Task: estimate the RPBE at r2SCAN's lattice result for the K_i–C_Si complex in alpha-quartz SiO2 (space group P3_221) (charge +1, C1 symmetry, local vibrational mode: the highest of 4) (remark: its lab check passed, but had no case like this; may depend on the cell's size and k-points; may lie within the host's longitudinal optical band).
Answer: harmonic wavenumber ν̃ 1213 cm-1

Task: estimate the rev-vdW-DF2 result for the band of the bend of SiH bonded to Cl and two Si (the lower in wavenumber of 2 such; one mode per cell) at the reacting site before the step Cl* + H* → HCl(g) (with one atom from each of two neighbouring top atoms that aren't dimerised (SiH-Cl and GeH-H); each site atom also has an outer H) on otherwise H-terminated Si(001)-2×1 (2.4 nm² cell).
Answer: band position (harmonic approximation) 622 cm-1

Q: What does r2SCAN give for the C_Si–C_N complex in beta-Si3N4 (charge -1, Cs symmetry, local vibrational mode: the only one found about its light atoms, shared by the defect's C and C) (remark: further local modes may be missing)?
A: The harmonic wavenumber ν̃ is 1481 cm-1 and the harmonic frequency with both ¹²C atoms of the defect replaced by ¹³C is 1425 cm-1.

Q: What does rev-vdW-DF2 give for the band of the O-H stretch of OH bonded to two Al (one mode per cell) at the reacting site after the step O-H* + SiH3(NSi2H6) → O-SiH3* + disilazane on (0001)-oriented α-Al2O3 with a hydroxylated surface (15.3 bridging OH sites/nm²) (1.4 nm² cell) (remark: such values missed their lab check in r2SCAN+rVV10; the product may have lower forms)?
A: The band position (harmonic approximation) is 3642 cm-1.